According to GW (G0W0 from r2SCAN), Mg6SnO8 (space group Fm-3m) has a theoretical minimum direct band gap of 6.83 eV, a QP weight at the VBM of 0.80, a QP renormalization factor Z_CBM of 0.85, a theoretical electronic band gap E_g with SOC included of 6.83 eV and a theoretical minimum vertical band gap in the presence of SOC of 6.83 eV.
According to DFT-r2SCAN, hexagonal Zr5Bi (space group P-62m, hexagonal) has a DOS at the Fermi level (SOC included) of 1.08 per eV per atom.
At the DFT-r2SCAN level, Ta12Sn3Sb (space group Pmmm) shows an interband part of Im ε(ω) at a photon energy of 0.5 eV of 58, an interband part of Im ε(ω) at a photon energy of 0.75 eV of 41, an interband part of Im ε(ω) at a photon energy of 1 eV of 27, an interband part of Im ε(ω) at a photon energy of 1.25 eV of 25, an interband part of Im ε(ω) at a photon energy of 1.5 eV of 29 and an interband part of Im ε(ω) at a photon energy of 2 eV of 26.
At the DFT-r2SCAN level, PbTiO3 (space group P2/c) shows a modulus of rigidity of 25.4 GPa, a modulus of elasticity of 64.9 GPa, a Poisson's ratio ν of 0.28, a theoretical density of 5.90 g/cm^3, a bulk modulus −V(∂P/∂V) of 43.9 GPa and a universal anisotropy index (5G_V/G_R + K_V/K_R − 6) of 1.7. When PbTiO3 (P4mm) is measured, the Young's modulus is 81 GPa (298 K) and the bulk modulus is 81.56 GPa. When PbTiO3 (macedonite, tetragonal, P4mm) is measured, the density is 7.82 g/cm³ (natural mineral). When PbTiO3 (phase not stated) is measured, the Poisson's ratio is 0.2 (approximate, ceramic with PbTiO3 main phase).
According to r2SCAN+U, monoclinic K2AcPu3O12 (space group C2/m, monoclinic) has a d_NN(Pu–O) of 1.82 Å, a d_NN(K–O) of 2.66 Å and a d_NN(Ac–O) of 2.69 Å.
According to DFT-r2SCAN, A15 trimolybdenum silicide (space group Pm-3n, cubic) has a wavelength of the reflectance dip of 740 nm and a reflectance at the local minimum of the reflection spectrum of 56 %.
At the DFT-r2SCAN level, V5WSi2 (space group P-4m2) shows a volume-normalized absorption cross section of a small nanosphere in water (400–700 nm) of 9.6 μm²/μm³ and a volume-normalized absorption cross section of a small nanosphere in water (700–1350 nm) of 3.6 μm²/μm³.
According to r2SCAN+rVV10 shifted to the HSE06 gap, trigonal Ba3Bi2 (space group P-3m1, trigonal) has an ordinary refractive index at 589 nm of 3.73 and a refractive index at 589 nm for light polarized along c of 3.26.
According to DFT-r2SCAN, rhombohedral Mg2Pd3Sn (space group R-3m, rhombohedral) has a volume-normalized absorption cross section of a small nanosphere in water (400–700 nm) of 24 μm²/μm³ and a volume-normalized absorption cross section of a small nanosphere in water (700–1350 nm) of 4.0 μm²/μm³.
At the r2SCAN+rVV10 shifted to the HSE06 gap level, SiAs2 (space group Pnma) shows an index of refraction along a at a wavelength of 589 nm of 3.84, a refractive index along the b axis at 589 nm of 3.91 and a refractive index at 589 nm for light polarized along c of 3.39.
At the DFT-r2SCAN level, cubic CrAu7 (space group Fm-3m, cubic) shows a net magnetic moment μ of 0.56 μB per atom.
According to DFT-r2SCAN, orthorhombic MgPd5Pt6 (space group Immm, orthorhombic) has a Pd 4d orbital occupancy per atom of 9.3, a Pd 4d-band center vs. E_F (occupied states) of -2.79 eV, a Pt 5d orbital occupancy per atom of 9.0 and a Pt 5d-band center vs. E_F (occupied states) of -3.09 eV.
At the DFT-r2SCAN level, monoclinic RbPu(SO4)2 (space group P2/c, monoclinic) shows a net magnetic moment μ of 0.00 μB per atom.
According to DFT-r2SCAN, monoclinic Ni3Rh3Ir2 (space group C2/m, monoclinic) has a net magnetic moment μ of 0.45 μB per atom.
At the r2SCAN+rVV10 level, monoclinic TlHfS2Cl (space group P2_1/m, monoclinic) shows a hole effective mass at 4° from the a axis of 0.50 m_0, a hole effective mass along [010] of 1.0 m_0 and an effective hole mass along a direction tilted 4° from the normal to the a–b plane of 8.2 m_0.
At the DFT-r2SCAN level, hexagonal Fe3Al2Ge (space group P6_3/mmc, hexagonal) shows an electric field gradient V_zz at Fe of -6.40 ×10²¹ V/m², an iron electric field gradient (EFG) asymmetry parameter of 0.15, an electric field gradient V_zz at Al of -1.60 ×10²¹ V/m², an aluminum electric field gradient (EFG) asymmetry parameter of 0.00, a modulus of the aluminum nuclear quadrupole coupling e²Qq/h of 5.68 MHz and a highest ν_NQR(Al) of 1.70 MHz.